phonons alone in r²SCAN, at 300 K run on hexagonal ThAg2 (P6/mmm) finished: mean free path of conduction electrons at room temperature with the r2SCAN meta-GGA = 9.5 nm
r²SCAN run on tetragonal ordered Hg0.25Zn0.75Se (I-42m) finished: smallest principal value of the conduction-band effective mass tensor = 0.10 m_e, m*_e along the heaviest axis = 0.11 m_e, conduction-band density of states effective mass = 0.10 m_e, CB to CB+1 separation ΔE at the CBM k-point = 2.25 eV, smallest splitting between the lowest and next conduction bands near the conduction band minimum = 2.15 eV, smallest principal effective mass of holes = 0.62 m_e
an independent-particle absorption spectrum (r²SCAN, shifted to HSE06's gap) run on hexagonal NaSnP (P63mc) finished: independent-particle electronic dielectric constant = 9.43, computed absorption onset offset E_onset − E_g = 0.85 eV
r²SCAN, for the best-conducting or the mean polarisation run on hexagonal Mg2NiZn3 (P63/mmc) finished: lowest plasmon energy (best-conducting or mean polarization) = 12.94 eV
r²SCAN+rVV10, for the best-conducting or the mean polarisation run on tetragonal Cs2SbBr4 (I4/mmm) finished: lowest plasmon energy (best-conducting or mean polarization) = 2.41 eV
GGA-PBEsol run on orthorhombic Be2ThB2O7 (Pmn21) finished: magnetic moment = 0.00 Bohr magnetons per atom
GGA-PBEsol run on tetragonal Ba4PtP2 (P4/mmm) finished: ρ_calc = 6.01 g/cm3, density of states at the Fermi energy = 0.02 per eV per atom
r²SCAN run on orthorhombic SrBr2 (Pmn21) finished: static relative permittivity = 7.2
HSE run on tetragonal Th2O2NF (P-4m2) finished: mean atomic volume = 15.0 A^3/atom
r²SCAN run on trigonal NaAcS2 (P3m1) finished: mean atomic volume = 28.1 A^3/atom
r²SCAN run on rhombohedral ScZrN2 (R-3m) finished: minimum plasma frequency over polarization directions = 6.32 eV, flat-surface solar absorptance = 30 %, plasmonic figure of merit −ε′/ε″ at 633 nm = 4.15, optical reflectance for 633 nm light = 83 %, visible light transmittance of a 10 nm thick film = 90 %
HSE run on monoclinic YOBr2 (C2/m) finished: computed band gap = 3.27 eV
r²SCAN run on orthorhombic CsNaLi3Cl5 (Pmc21) finished: max. k_t² = 0.2 %, maximum longitudinal piezoelectric strain coefficient = 3.9 pC/N, maximum longitudinal piezoelectric constant e_33 = 0.06 C/m², largest transverse piezoelectric stress coefficient e31,f of a film clamped in plane = 0.09 C/m², maximum longitudinal piezoelectric voltage coefficient = 83.5 mV m/N, (e31,f²/ε)_max = 0.2 GPa
r²SCAN run on cubic Ba3SnN (Pm-3m) (remark: the magnetic order is undecided) finished: largest atomic magnetic moment = 0.34 μB, volume magnetization μ_0M = 0.00 T, abs(P(E_F)) = 0.0 %, energy by which FM order is favored over the best competing order = -3 meV per magnetic atom
r²SCAN run on MgPtAl2 (Fm-3m) finished: ρ_calc = 7.49 g/cm3, energy above the convex hull of competing phases = 266 meV atom⁻¹, cohesion energy = 4.15 eV/atom, density of states at the Fermi energy = 0.50 per eV per atom
r²SCAN run on monoclinic NaGeNbO5 (Cc) finished: computed direct band gap = 3.69 eV
r²SCAN+rVV10 run on tetragonal CaPbBi2 (P4/mmm) finished: magnetic moment = 0.00 Bohr magnetons per atom
r²SCAN+rVV10 run on orthorhombic PrRh2IrB2 (Cccm) finished: largest principal plasma frequency = 6.67 eV, maximum-to-median ratio of the three principal plasma frequencies = 2.2
r²SCAN run on rhombohedral Na2TiTeO6 (R3) finished: ρ_calc = 4.26 g/cm3, energy above the convex hull of competing phases = -41 meV atom⁻¹, cohesion energy = 4.74 eV/atom
r²SCAN run on KNa2B3O6 (Cc) finished: ΔH_f = -2.43 eV/atom
r²SCAN run on hexagonal LaCl3 (P63/m) finished: high-frequency dielectric constant = 3.60 [experiment: electronic permittivity 3.71 (hexagonal, single crystal, in the basal plane, IR reststrahlen reflection fit)]
an independent-particle absorption spectrum (r²SCAN+rVV10, shifted to HSE06's gap) run on trigonal Cs3Ge2Br9 (P3m1) finished: Δn(589 nm) = 0.254, n(589 nm) = 1.46, computed absorption onset offset E_onset − E_g = 0.32 eV
Boltzmann equation in PET-MAD, on a structure that the potential relaxed and DFT didn't run on Ra3SnS (Pnma), temperature: 300 finished: relative coherence contribution to the lattice thermal conductivity at room temperature (BTE, machine-learned potential) = 19 %, relative contribution of four-phonon processes to the scattering of heat-carrying modes at room temperature, from the Boltzmann transport equation with a machine-learned potential = 18 %, phonon mean free path at which the normalized cumulative κ_L reaches 0.5 (BTE with an MLFF, T = 300 K) = 18.8 nm
GGA-PBEsol run on hexagonal Ti4InAlC2 (P-6m2) finished: ρ_el-ph (T = 300 K, lowest-resistivity direction) = 8.59 μΩ·cm, electrical resistivity anisotropy ratio (max/min) = 5.32, resistivity due to phonon scattering at 77 K, calculated with Ziman's formula = 0.90 μΩ·cm, phonon-limited TCR at room temperature = 0.44 % per K, Drude scattering time τ at room temperature = 31.8 fs, plasma frequency (PBEsol) = 3.61 eV